Calculated properties

## HfZrSbAs(112̄0) surface [#164], 5.8 Å film
HSE06 hybrid DFT results
DOS within ~0.2 eV of EF: 0.344 states/eV per atom

## CaYPt₂(110) surface [#225], 12.1 Å film
HSEsol results
remark: doubtful
DOS within ~0.2 eV of EF: 0.506 states/eV per atom

## SrAl, (11-20) film, about 9 Å thick
N12 results
DOS within ~0.2 eV of EF: 1.064 states/eV per atom

## CaPtPdGa₂(100) surface [#129], 6.1 Å film
r2SCAN+SOC results
remark: doubtful
DOS within ~0.2 eV of EF: 0.385 states/eV per atom

## Mg₅La₄Y(110) surface [#123], 11.0 Å film
vdW-DF2 results
remark: doubtful
DOS within ~0.2 eV of EF: 1.285 states/eV per atom

## HfTaAu [#129]
optB88-vdW results
DOS within ~0.2 eV of EF: 0.808 states/eV per atom

## VIrAl₂ [#225]
r2SCAN meta-GGA results
DOS within ~0.2 eV of EF: 0.406 states/eV per atom
average Fermi velocity: 5.367 10⁵ m/s
spin polarization P close to the Fermi level: 44.78 %
maximum spin magnetic moment on a single atom: 2.245 μ_B

## Ag3Sn [P63/mmc], (0001) surface, 9.5 Å film
DFT (PBEsol) results
DOS within ~0.2 eV of EF: 0.257 states/eV per atom

## La2Pd6Al [R-3m], (0001) surface, 5.8 Å film
vdW-DF-C09 results
DOS within ~0.2 eV of EF: 0.419 states/eV per atom

## Ag4Sn [I4/m], (101) surface, 10.6 Å film
HSE06 hybrid DFT results
DOS within ~0.2 eV of EF: 0.236 states/eV per atom

## SrPt₂In₂ [#12]
WC results
DOS within ~0.2 eV of EF: 0.418 states/eV per atom

## CoNi₂Cu₂Al₅(110) surface [#99], 4.1 Å film
DFT (PBEsol) results
DOS within ~0.2 eV of EF: 0.519 states/eV per atom
spin polarization P close to the Fermi level: -3.52 %
maximum spin magnetic moment on a single atom: 0.147 μ_B

## HfTa5Mo4 [P4/mmm], (110) surface, 9.1 Å film
r2SCAN+rVV10 results
DOS within ~0.2 eV of EF: 0.769 states/eV per atom

## Mg₃IrAu₂(110) surface [#123], 13.4 Å film
HSE06 hybrid DFT results
DOS within ~0.2 eV of EF: 0.273 states/eV per atom

## NiCu₂Al₂(010) surface [#8], 7.1 Å film
DFT (PBEsol) results
remark: doubtful
DOS within ~0.2 eV of EF: 0.352 states/eV per atom

## BaSr8Ca4 [I4/m], (100) surface, 14.8 Å film
DFT (PBEsol) results
DOS within ~0.2 eV of EF: 1.369 states/eV per atom

## YbFe₄Ge₂(100) surface [#136], 3.5 Å film
HSE06 hybrid DFT results
DOS within ~0.2 eV of EF: 0.380 states/eV per atom
spin polarization P close to the Fermi level: -0.32 %
maximum spin magnetic moment on a single atom: 2.963 μ_B

## Zr4PtCu [I422], (100) surface, 10.0 Å film
r2SCAN meta-GGA results
DOS within ~0.2 eV of EF: 1.152 states/eV per atom

## CuSn4 [P4/nbm], (100) surface, 12.6 Å film
PBEsol+D3(BJ) results
remark: doubtful: the cells may differ in a second way, such as a distortion that only some of them made, so their differences needn't come from the stated change
DOS within ~0.2 eV of EF: 0.427 states/eV per atom

## Y₄RuCu₃(110) surface [#123], 4.8 Å film
BEEF-vdW results
DOS within ~0.2 eV of EF: 0.860 states/eV per atom

## Hf₃RuZn₂(110) surface [#123], 9.1 Å film
r2SCAN+SOC results
DOS within ~0.2 eV of EF: 0.718 states/eV per atom

## V2Al3 [P4132], (001) surface, 8.3 Å film
HSEsol results
DOS within ~0.2 eV of EF: 0.545 states/eV per atom

## SrTiNiAs₂(100) surface [#119], 7.9 Å film
r2SCAN meta-GGA results
DOS within ~0.2 eV of EF: 0.647 states/eV per atom

## SrPdP [#194]
r2SCAN meta-GGA results
DOS within ~0.2 eV of EF: 0.535 states/eV per atom